Crystal, Symmetry, Method, Lattice constant a [Å], Lattice constant b [Å], Lattice constant c [Å]
Al3AsSb2, Pm, DFT-r2SCAN, 7.368, 4.251, 10.40